DFT results

Q: What does HSE06 hybrid DFT give for NbMnAs (P-62m) (remark: not the ground state; doubtful: it includes the strain energy of another functional's geometry)?
A: The ΔHf is -0.34 eV/atom.

Q: What does PET-OMat-S (machine-learned potential) give for Mg₄AsSe₂I (I4̄)?
A: The ΔHf is -0.97 eV/atom.

Q: What does r2SCAN+rVV10 give for Al₂Fe₃Si (P6₃/mmc) (remark: doubtful: it includes the strain energy of another functional's geometry)?
A: The ΔHf is -0.25 eV/atom.

Task: estimate the PET-MAD-S 1.6 (machine-learned potential) result for CaAuSb (P63mc).
Answer: ΔHf -0.91 eV/atom

Task: estimate the TPSS result for Mo3Si5C8 (R3m) (remark: doubtful: it includes the strain energy of another functional's geometry).
Answer: ΔHf 0.10 eV/atom

Q: What does PET-OMat-S (machine-learned potential) give for In₄MgSr₅ (P4/mmm) (remark: doubtful: it relaxed to a cell whose proportions differ from the given one's by over 8%)?
A: The ΔHf is -0.37 eV/atom.

Task: estimate the vdW-DF-cx result for CaSbO₄ (P1̄) (remark: doubtful: it includes the strain energy of another functional's geometry).
Answer: ΔHf -2.02 eV/atom

Q: What does MACE-MPA-0 (machine-learned potential) give for AuNiMn₆Ta₄ (P3̄m1)?
A: The ΔHf is -0.15 eV/atom.

Task: estimate the r2SCAN+SOC result for PtMoHf₂Si₂ (Pmc2₁).
Answer: ΔHf -0.85 eV/atom

Task: estimate the optB88-vdW result for In₂Rh₄LaCa (P6̄m2) (remark: doubtful: it includes the strain energy of another functional's geometry).
Answer: ΔHf -0.47 eV/atom

Q: What does r2SCAN+rVV10 give for IrFeV₆ (Pm3̄)?
A: The ΔHf is -0.31 eV/atom.

Task: estimate the HSE06 hybrid DFT result for Zn₃Rh₂Mg (P2₁/m) (remark: doubtful: it includes the strain energy of another functional's geometry).
Answer: ΔHf -0.51 eV/atom